Simulation summary

PBEsol on HSE06 geometries predicts that an aluminum atom occupying a hafnium lattice site next to an yttrium atom occupying a zirconium lattice site in ordered Hf0.5Zr0.5O2 (Pc) (polar orthorhombic phase, Hf and Zr in alternate (001) planes, charge -1, spin 1/2, about C1 symmetry, nucleus: Hf with 7 O at 2.02 to 2.37 Å, 2.37 Å from the atom with the most spin) (remark: this charge is never the stable one) has a Voronoi spin population of the atom of -0.008 electrons. DFT-LDA predicts that N,H-codoped polar orthorhombic ZrO2 (Pca2_1) with N on 1.56% and H on 1.56% of the anion sites (no applied stress or strain, modeled with a Zr32O62NH cell) (remark: not checked against measurements) has an average high-frequency dielectric constant ε∞ of 5.58.